{"formula": "Sc4SiPS2", "case": "(100)-cut slab, about 10 Å thick", "xc": "GGA-PBEsol", "a-axis lattice constant [Å]": 5.238, "lattice parameter b [Å]": 10.49, "mean nearest-neighbour distance [Å]": 2.562, "z_max − z_min of the atomic positions [Å]": 8.265}